| crystal | system | method | remark | adsorption energy for molecular (undissociated) adsorption, negative if favourable [eV] |
|---|---|---|---|---|
| a-SiO2 with a surface OH coverage of 4.1 per nm² | methanesulfonic acid adsorbed, cell footprint 1.45 nm² | rev-vdW-DF2//r2SCAN+rVV10 | not checked against measurements; one patch of a glass that a learned potential made; the slab has a lower form | -1.16 |